Crystal  Symmetry  Case  Method  Remark  Result
Pb₅SSe₂Te₂(010) slab  I4mm  9.3 Å thick film  PBEsol  -  E_vac − E_CBM 3.86 eV
SrFeO₂Cl  C2/m  -  HSE12s  not the ground state  largest local magnetic moment (spin contribution) 4.155 μ_B
RuNi4Al5  P4/m  neutral Al vacancy (14-fold site), 30-atom cell, from the pure elements  HSE06  doubtful: it includes the strain energy of another functional's geometry  formation energy E_f 3.19 eV
MnFe₅Co₆  Immm  neutral Fe vacancy defect (VFe) (site 2 of 3), cell size N_atoms = 24  r²SCAN+rVV10  -  D(E) averaged from about 0.4 eV below to about 0.4 eV above EF 0.422 states/eV per atom; degree of spin polarisation around EF -37.20 %; total spin moment ms of the cell 52.97 μ_B; largest local magnetic moment (spin contribution) 3.385 μ_B
Ti₃N  R3̄c  -  r2SCAN  -  lattice parameter along the a axis 5.132 angstrom; c-axis length 14.48 angstrom; density 4.754 g cm⁻³; ⟨dNN⟩ 2.067 angstrom; minimum atomic pair distance r_min 2.067 angstrom
Co₉B₂Ge₄  I4̄2m  neutral H at an interstitial site (Hᵢ), cell size N_atoms = 30  r2SCAN  -  D(E) averaged from about 0.4 eV below to about 0.4 eV above EF 0.477 states/eV per atom; degree of spin polarisation around EF -23.88 %; total spin moment ms of the cell 13.86 μ_B; largest local magnetic moment (spin contribution) 0.988 μ_B
La₂Pt₃HfGe₄  P4̄m2  substitutional Al on the Pt site (AlPt) (4-fold site), 8.33% Al doping  r²SCAN+SOC  -  D(E) averaged from about 0.4 eV below to about 0.4 eV above EF 0.343 states/eV per atom
Sr₂Pt₄Zn₃Ga  P4̄m2  neutral antisite Pt on the Zn sublattice (PtZn) (5-fold site), 30-atom cell, μi = μi(pure element)  PBEsol  -  formation energy E_f 0.65 eV
VSiSb  P4/nmm  Nb substituting for V, 1 in 8  PBEsol+DMFT  -  largest lasting magnetic moment of any d shell in the paramagnetic regime 0.129 μ_B; largest instantaneous d-electron local moment 1.847 μ_B
Al  I4/mmm  -  rVV10  -  D(E) averaged from about 0.4 eV below to about 0.4 eV above EF 0.394 states/eV per atom
GdCo₂Si₂  I4/mmm  -  r2SCAN  -  D(E) averaged from about 0.4 eV below to about 0.4 eV above EF 0.474 states/eV per atom; largest local magnetic moment (spin contribution) 6.860 μ_B
Sc₂TiZn₆(101̄0) slab  P6/mmm  6.4 Å thick film  r2SCAN  -  total magnetic moment per atom 0.40 μB/atom
Mg₂Pd₄In₃  P3̄m1  neutral antisite Mg on the Pd sublattice (MgPd) (8-fold site), 36-atom cell, μi = μi(pure element)  r2SCAN  doubtful  formation energy E_f 1.01 eV
Ni₂MnGa(100) slab  I4/mmm  3.7 Å thick film  r2SCAN  -  work function φ 4.26 eV
PbNbF₆(001) slab  Fm3̄m  8.8 Å thick film  r²SCAN+SOC  -  surface energy 0.10 J/m^2
Ba₂Zn₂Al  C2/m  substitutional Au on the Zn site (AuZn) (9-fold site), sublattice concentration 1/12  HSE06  doubtful: it relaxed to a cell whose proportions differ from the given one's by over 8%  substitutional energy -1.07 eV